Relaxed structures from a DFT study of Nb on Si's site at the perfect screw dislocation in SiC (F-43m)

They can include metastable forms and reference structures, such as a clean host or a free molecule. Learned potentials proposed many of the starting structures, and made any amorphous part.

The defect in the dipole's cell (C288NbSi287, net moment 1 μB), relaxed in r2SCAN:
576
Lattice="16.3671 -15.1168 1.5399 15.8743 15.1168 -1.5401 0 0 12.3218" pbc="T T T"
Si 23.152 7.878 -0.738
C 10.641 7.188 -0.574
C 21.361 7.277 -0.586
Si 10.643 5.304 -0.522
Si 12.424 7.826 -0.467
Si 19.551 10.426 -0.456
C 14.237 4.706 -0.385
C 19.584 4.758 -0.439
Si 16.012 5.355 -0.379
C 16.002 7.242 -0.412
Si 17.78 7.89 -0.439
C 12.422 9.709 -0.439
C 17.771 9.779 -0.397
Si 14.194 10.363 -0.366
Si 14.264 2.82 -0.276
C 14.175 12.249 -0.254
Si 15.937 12.91 -0.22
C 10.923 -0.391 0.049
Si 31.339 0.305 0.023
C 15.88 14.796 -0.023
Si 4.422 0.37 0.071
C 19.769 -2.812 0.304
Si 10.877 -2.278 0.298
C 4.373 2.249 0.301
Si 21.545 -2.169 0.357
Si 27.687 2.82 0.366
C 9.128 -2.987 0.527
Si 6.147 2.869 0.505
Si 9.095 -4.813 0.607
C 25.888 2.313 0.553
C 6.143 4.755 0.582
C 23.401 -5.345 0.658
Si 24.06 5.368 0.724
C 7.283 -5.356 0.848
Si 7.938 5.34 0.813
C 7.943 7.229 0.766
C 24.063 7.249 0.753
Si 25.186 -4.735 0.889
C 22.261 4.788 0.928
Si 9.737 7.831 0.919
C 25.165 -2.787 0.954
Si 22.256 2.926 0.999
Si 20.464 7.909 0.991
C 20.46 9.8 1.038
Si 5.421 -2.134 1.148
C 8.271 -0.459 1.123
C 9.805 2.145 1.074
C 11.553 4.683 1.063
Si 13.333 5.324 1.13
Si 18.687 5.382 1.11
C 13.324 7.21 1.091
C 18.681 7.27 1.085
Si 15.102 7.859 1.129
Si 11.523 10.339 1.085
C 3.65 -2.799 1.205
Si 26.964 -2.252 1.208
C 20.494 2.251 1.21
Si 11.576 2.795 1.175
C 16.911 4.735 1.17
C 15.092 9.745 1.166
Si 16.866 10.396 1.17
C 15.166 2.193 1.302
Si 16.932 2.848 1.277
C 16.838 12.283 1.285
Si 20.492 0.362 1.445
C 18.756 -0.292 1.529
Si 9.948 0.267 1.462
Si 15.226 0.307 1.506
C 13.474 -0.35 1.554
C 26.925 -0.385 1.586
C 5.318 -0.255 1.579
Si 1.752 0.339 1.553
Si 28.685 0.298 1.574
Si 13.52 -2.234 1.747
C 15.408 -12.923 1.759
Si 17.175 -12.267 1.778
C 17.085 -2.832 1.764
Si 18.851 -2.176 1.777
C 28.611 2.179 1.837
Si 3.475 2.876 1.843
C 17.155 -10.379 1.883
Si 13.584 -9.777 1.928
Si 18.931 -9.734 1.942
Si 15.35 -7.251 1.923
C 15.339 -5.366 1.884
Si 17.113 -4.718 1.88
C 11.756 -2.885 1.854
C 11.809 -10.405 2.001
C 13.573 -7.892 1.962
C 18.927 -7.846 1.967
C 20.708 -5.317 2.011
Si 11.765 -4.768 1.962
C 22.51 -2.792 2.039
Si 8.181 -2.246 2.013
Si 9.985 -7.275 2.133
Si 20.71 -7.208 2.061
C 9.986 -5.399 2.128
Si 22.501 -4.695 2.137
Si 6.998 0.446 2.108
C 7.053 2.309 2.098
Si 24.973 2.874 2.157
C 24.969 4.748 2.212
Si 23.154 7.89 2.347
C 8.859 4.697 2.426
C 26.106 -5.402 2.452
Si 6.377 -4.691 2.451
C 6.385 -2.79 2.544
Si 23.129 0.461 2.494
C 23.175 2.318 2.497
Si 8.859 2.805 2.493
Si 21.363 5.398 2.508
C 10.637 7.205 2.505
C 21.363 7.282 2.499
Si 24.307 -2.236 2.557
C 19.583 4.762 2.643
Si 10.645 5.315 2.557
Si 12.423 7.833 2.611
Si 17.779 7.888 2.642
C 12.416 9.718 2.639
Si 19.549 10.421 2.624
C 27.884 -2.895 2.733
Si 19.595 2.877 2.748
C 14.233 4.7 2.695
Si 16.01 5.352 2.701
C 16.001 7.239 2.668
C 17.77 9.775 2.683
Si 14.191 10.367 2.714
Si 2.729 -2.175 2.81
Si 29.646 -2.234 2.843
C 12.482 2.159 2.779
C 17.83 2.226 2.837
Si 14.256 2.813 2.805
C 14.169 12.254 2.828
Si 15.934 12.911 2.863
C 21.449 -0.252 3.003
Si 12.535 0.279 3.043
Si 17.872 0.34 3.034
C 10.732 -0.374 3.134
C 2.631 -0.292 3.061
C 16.127 -0.321 3.073
C 29.615 -0.347 3.054
Si 31.358 0.31 3.093
Si 4.365 0.36 3.144
C 15.876 14.797 3.067
Si 26.08 0.288 3.174
C 18.076 -12.891 3.295
Si 14.508 -12.292 3.337
C 14.421 -2.863 3.302
Si 16.183 -2.206 3.269
C 14.484 -10.404 3.442
Si 16.259 -9.758 3.433
C 18.019 -5.336 3.446
Si 14.441 -4.747 3.416
C 19.774 -2.797 3.382
Si 10.835 -2.249 3.378
Si 21.547 -2.137 3.436
C 4.371 2.251 3.382
Si 27.698 2.808 3.44
C 19.829 -10.357 3.49
C 16.249 -7.87 3.464
Si 12.673 -7.276 3.52
Si 18.027 -7.225 3.49
C 12.668 -5.393 3.488
Si 19.799 -4.691 3.506
C 24.4 -0.452 3.466
Si 10.894 -9.785 3.59
Si 21.608 -9.727 3.627
C 10.892 -7.908 3.629
C 21.608 -7.845 3.634
C 9.046 -2.815 3.604
C 25.921 2.166 3.559
Si 6.136 2.923 3.595
C 23.407 -5.363 3.739
Si 9.065 -4.736 3.686
C 6.138 4.783 3.67
Si 23.401 -7.248 3.791
Si 24.054 5.367 3.803
C 7.944 7.23 3.849
C 24.058 7.25 3.837
C 7.278 -5.336 3.931
Si 7.941 5.344 3.895
Si 25.217 -4.815 3.973
C 25.251 -2.985 4.042
C 22.262 4.764 4.015
Si 9.738 7.826 4.017
Si 22.263 2.877 4.088
C 11.547 4.672 4.142
Si 20.459 7.908 4.073
C 20.453 9.793 4.122
Si 5.423 -2.156 4.227
C 9.785 2.117 4.176
Si 13.33 5.318 4.209
Si 18.684 5.382 4.191
C 13.323 7.205 4.167
C 18.678 7.268 4.166
Si 15.101 7.857 4.208
C 15.093 9.744 4.243
Si 11.52 10.333 4.174
Si 16.868 10.397 4.249
C 3.65 -2.809 4.283
Si 27.002 -2.276 4.286
C 20.492 2.25 4.29
Si 11.566 2.78 4.262
C 16.909 4.735 4.251
C 15.164 2.192 4.38
Si 16.93 2.849 4.356
C 16.842 12.284 4.363
Si 20.538 0.369 4.511
C 13.471 -0.353 4.603
C 27.048 -0.387 4.573
C 5.259 -0.29 4.636
C 18.778 -0.286 4.601
Si 1.754 0.339 4.647
Si 15.221 0.305 4.568
Si 28.745 0.282 4.644
Si 6.979 0.418 4.624
Si 9.901 0.242 4.721
C 15.416 -12.919 4.838
C 17.087 -2.83 4.846
Si 13.515 -2.238 4.815
Si 17.18 -12.266 4.858
C 11.751 -2.892 4.911
Si 18.853 -2.17 4.857
C 28.621 2.166 4.91
Si 3.474 2.875 4.928
C 17.157 -10.379 4.964
Si 13.581 -9.784 5.009
Si 18.932 -9.735 5.023
C 13.57 -7.897 5.044
C 18.925 -7.849 5.047
Si 15.349 -7.253 5.004
C 15.338 -5.367 4.966
Si 11.763 -4.773 5.03
Si 17.114 -4.718 4.961
C 11.8 -10.422 5.083
Si 20.707 -7.216 5.14
C 20.701 -5.33 5.089
C 22.488 -2.824 5.096
C 24.38 -0.468 5.14
Si 9.981 -7.278 5.196
C 9.982 -5.4 5.178
Si 22.488 -4.714 5.209
C 7.042 2.24 5.156
Si 24.958 2.809 5.21
Si 8.174 -2.298 5.271
C 24.967 4.703 5.269
Si 23.151 7.88 5.429
Si 6.366 -4.704 5.541
Si 24.295 -2.303 5.461
C 8.849 4.688 5.505
C 26.105 -5.412 5.564
C 6.366 -2.818 5.647
C 8.263 -0.469 5.61
C 23.158 2.25 5.594
Si 8.839 2.796 5.572
Si 10.643 5.301 5.638
Si 21.358 5.399 5.58
C 10.642 7.183 5.585
C 21.359 7.279 5.577
C 19.581 4.759 5.723
C 16.001 7.242 5.75
Si 12.424 7.822 5.69
Si 17.78 7.89 5.723
C 12.423 9.703 5.715
Si 19.55 10.426 5.705
C 27.877 -2.901 5.829
Si 19.593 2.874 5.826
C 14.236 4.705 5.776
Si 16.011 5.355 5.782
C 17.771 9.778 5.765
Si 14.194 10.36 5.793
Si 2.734 -2.17 5.89
Si 29.64 -2.242 5.934
C 12.499 2.163 5.86
C 17.827 2.224 5.917
Si 14.264 2.82 5.886
C 14.176 12.245 5.906
Si 15.937 12.907 5.942
Si 26.021 0.242 6.044
C 2.663 -0.287 6.147
C 16.111 -0.321 6.149
C 21.367 -0.297 6.098
Si 12.618 0.279 6.122
Si 17.867 0.338 6.104
Si 23.084 0.425 6.109
C 15.882 14.793 6.141
C 10.923 -0.391 6.21
C 29.6 -0.357 6.156
Si 31.346 0.305 6.187
Si 4.423 0.369 6.233
Si 16.175 -2.206 6.347
C 18.075 -12.891 6.378
Si 14.511 -12.294 6.416
C 14.41 -2.861 6.382
C 14.483 -10.408 6.522
Si 16.257 -9.76 6.513
C 16.247 -7.874 6.544
C 18.014 -5.343 6.527
Si 14.434 -4.748 6.496
C 19.766 -2.814 6.462
Si 10.877 -2.279 6.459
Si 21.538 -2.164 6.512
C 4.373 2.248 6.462
Si 27.683 2.781 6.507
C 19.828 -10.357 6.572
Si 12.666 -7.279 6.6
Si 18.025 -7.229 6.57
C 12.658 -5.392 6.568
Si 19.793 -4.701 6.585
C 25.899 2.116 6.608
Si 10.885 -9.798 6.666
Si 21.607 -9.722 6.718
C 10.88 -7.908 6.708
C 21.607 -7.841 6.719
C 9.127 -2.987 6.689
Si 6.146 2.867 6.666
C 6.142 4.752 6.743
C 23.399 -5.353 6.818
Si 9.094 -4.813 6.77
Si 23.401 -7.244 6.873
Si 24.063 5.347 6.876
C 7.941 7.222 6.927
C 24.064 7.236 6.915
C 7.282 -5.355 7.013
Si 7.937 5.335 6.973
Si 25.187 -4.755 7.054
C 25.17 -2.836 7.116
C 22.258 4.787 7.089
Si 9.736 7.819 7.08
C 9.805 2.144 7.235
Si 22.257 2.927 7.157
C 11.552 4.682 7.224
C 18.68 7.27 7.247
Si 20.462 7.909 7.153
C 20.46 9.8 7.2
Si 11.521 10.323 7.238
Si 5.421 -2.134 7.31
C 8.27 -0.459 7.285
Si 11.576 2.794 7.336
C 16.91 4.735 7.332
Si 13.332 5.323 7.291
Si 18.685 5.382 7.272
C 13.323 7.209 7.251
Si 15.101 7.858 7.29
C 15.09 9.744 7.327
Si 16.865 10.395 7.331
C 3.65 -2.799 7.367
Si 26.96 -2.265 7.359
C 20.493 2.247 7.369
Si 16.931 2.848 7.439
C 16.837 12.281 7.447
C 15.165 2.192 7.464
C 26.861 -0.388 7.606
Si 9.948 0.267 7.624
Si 20.477 0.354 7.596
C 13.474 -0.351 7.716
C 5.318 -0.255 7.741
C 18.745 -0.296 7.686
Si 1.752 0.338 7.716
Si 15.226 0.306 7.668
Si 28.657 0.273 7.713
C 15.41 -12.924 7.921
Si 17.176 -12.268 7.94
C 17.081 -2.836 7.924
Si 13.519 -2.236 7.908
Si 18.845 -2.18 7.936
C 17.153 -10.381 8.045
C 15.334 -5.372 8.044
Si 17.109 -4.723 8.04
C 11.755 -2.888 8.015
C 28.595 2.157 7.99
Si 3.473 2.873 8.005
Si 13.573 -9.795 8.087
Si 18.929 -9.737 8.104
C 13.565 -7.906 8.122
C 18.923 -7.85 8.128
Si 15.344 -7.259 8.083
Si 11.764 -4.772 8.123
C 11.79 -10.441 8.158
Si 20.705 -7.214 8.222
C 20.7 -5.326 8.171
C 22.494 -2.81 8.189
Si 8.18 -2.246 8.175
Si 9.983 -7.283 8.293
C 9.985 -5.404 8.289
Si 22.491 -4.708 8.294
Si 6.997 0.445 8.27
C 7.052 2.308 8.259
Si 24.976 2.794 8.299
C 24.979 4.69 8.348
Si 23.154 7.885 8.503
C 26.104 -5.422 8.613
Si 6.376 -4.69 8.613
Si 23.096 0.442 8.573
C 8.858 4.695 8.588
C 6.385 -2.79 8.706
Si 24.289 -2.277 8.681
C 23.17 2.304 8.655
Si 8.859 2.804 8.655
Si 10.645 5.313 8.72
Si 21.362 5.397 8.667
C 10.637 7.202 8.669
C 21.362 7.28 8.66
C 19.584 4.76 8.804
C 16 7.239 8.83
Si 12.421 7.831 8.774
Si 17.778 7.888 8.803
C 12.413 9.715 8.801
C 17.769 9.775 8.845
Si 19.548 10.42 8.785
C 27.881 -2.922 8.874
C 12.481 2.159 8.94
Si 19.597 2.874 8.908
C 14.233 4.7 8.857
Si 16.009 5.352 8.863
Si 14.188 10.365 8.875
Si 2.728 -2.176 8.972
Si 29.637 -2.246 9.001
C 17.831 2.224 8.999
Si 14.256 2.813 8.967
C 14.163 12.252 8.988
Si 15.929 12.909 9.024
C 29.593 -0.358 9.202
C 2.63 -0.294 9.223
C 16.127 -0.323 9.236
C 21.432 -0.264 9.157
Si 12.535 0.278 9.205
Si 17.873 0.337 9.197
Si 31.343 0.303 9.249
C 15.866 14.795 9.224
C 10.732 -0.375 9.295
Si 26.057 0.224 9.264
Si 4.365 0.359 9.306
Si 16.182 -2.209 9.43
C 18.074 -12.893 9.458
Si 14.497 -12.304 9.496
C 14.42 -2.866 9.464
C 19.765 -2.805 9.541
Si 10.835 -2.25 9.539
C 24.364 -0.501 9.491
C 4.371 2.25 9.543
C 14.474 -10.415 9.603
Si 16.252 -9.765 9.594
C 16.243 -7.876 9.624
C 12.665 -5.4 9.648
C 18.012 -5.342 9.607
Si 14.439 -4.752 9.577
Si 21.537 -2.148 9.589
Si 27.689 2.786 9.603
C 19.826 -10.361 9.651
Si 10.892 -9.809 9.746
Si 12.669 -7.285 9.681
Si 18.022 -7.231 9.651
Si 19.792 -4.699 9.666
C 25.918 2.113 9.736
Si 21.605 -9.731 9.788
C 10.888 -7.925 9.788
C 21.603 -7.852 9.795
Si 9.064 -4.739 9.846
C 9.046 -2.816 9.764
Si 6.135 2.923 9.757
C 6.138 4.782 9.831
C 23.397 -5.377 9.898
Si 24.056 5.353 9.948
Si 23.395 -7.257 9.95
C 7.943 7.229 10.01
C 24.061 7.239 9.987
C 7.278 -5.34 10.091
Si 25.207 -4.835 10.129
Si 7.941 5.344 10.056
C 25.232 -3.013 10.183
Si 22.268 2.873 10.241
C 22.264 4.759 10.172
Si 9.736 7.827 10.18
Si 20.459 7.907 10.234
C 9.785 2.117 10.337
C 11.547 4.673 10.305
C 13.322 7.207 10.331
C 18.678 7.267 10.327
C 20.453 9.792 10.282
Si 11.518 10.331 10.339
C 3.649 -2.81 10.445
Si 26.992 -2.333 10.419
Si 5.423 -2.156 10.388
Si 11.566 2.78 10.424
C 16.909 4.734 10.412
Si 13.33 5.319 10.371
Si 18.685 5.381 10.352
Si 15.101 7.857 10.369
C 15.092 9.745 10.405
Si 16.867 10.397 10.41
C 15.165 2.192 10.541
C 20.497 2.247 10.45
Si 16.931 2.848 10.517
C 16.841 12.285 10.524
C 27.047 -0.488 10.63
Si 15.222 0.305 10.73
Si 20.544 0.365 10.668
C 13.472 -0.354 10.764
C 5.259 -0.29 10.798
C 18.783 -0.289 10.766
Si 1.748 0.338 10.806
Si 28.712 0.266 10.799
Si 6.979 0.418 10.785
Si 9.901 0.242 10.881
C 15.405 -12.927 10.998
Si 17.172 -12.271 11.019
C 17.087 -2.832 11.008
Si 13.515 -2.239 10.976
Si 18.854 -2.174 11.019
C 17.152 -10.384 11.124
C 15.336 -5.369 11.127
Si 17.112 -4.72 11.123
C 11.751 -2.893 11.072
C 24.266 -0.525 11.093
C 28.603 2.159 11.078
Si 3.473 2.875 11.088
C 11.793 -10.437 11.245
Si 13.574 -9.793 11.171
Si 18.927 -9.739 11.183
C 13.567 -7.904 11.206
C 18.92 -7.855 11.207
Si 15.346 -7.257 11.166
C 20.691 -5.34 11.249
Si 11.763 -4.775 11.191
Si 20.702 -7.223 11.3
C 9.982 -5.404 11.337
C 22.464 -2.852 11.255
C 7.042 2.24 11.317
Si 9.982 -7.283 11.354
Si 22.477 -4.728 11.368
Si 8.174 -2.298 11.432
Si 24.947 2.849 11.403
C 24.967 4.729 11.428
Si 24.265 -2.311 11.58
C 26.102 -5.41 11.726
Si 6.366 -4.705 11.7
Si 8.839 2.797 11.733
C 8.85 4.689 11.666
Si 21.361 5.397 11.739
C 6.366 -2.818 11.807
C 8.264 -0.469 11.77
C 23.156 2.255 11.756
C 27.87 -2.906 11.994
C 12.5 2.163 12.021
Si 19.596 2.873 11.986
Si 2.733 -2.17 12.051
Si 29.633 -2.243 12.095
C 17.83 2.224 12.078
Nb 25.92 0.293 12.243
Si 23.101 0.412 12.197
C 29.586 -0.356 12.315
C 2.66 -0.286 12.306
C 16.116 -0.32 12.312
C 21.383 -0.297 12.275
Si 12.618 0.279 12.282
Si 17.873 0.338 12.268
C 18.072 -12.892 12.538
C 14.412 -2.859 12.543
Si 16.178 -2.205 12.509
Si 14.501 -12.299 12.578
C 14.48 -10.41 12.684
C 19.828 -10.357 12.732
Si 16.255 -9.762 12.674
C 16.246 -7.875 12.705
Si 18.024 -7.23 12.731
C 12.659 -5.389 12.729
C 18.015 -5.342 12.688
Si 14.436 -4.746 12.657
Si 19.794 -4.701 12.746
Si 10.893 -9.789 12.829
Si 12.668 -7.275 12.762
Si 21.607 -9.72 12.879
C 10.882 -7.901 12.868
C 21.608 -7.838 12.88
Si 23.403 -7.239 13.034
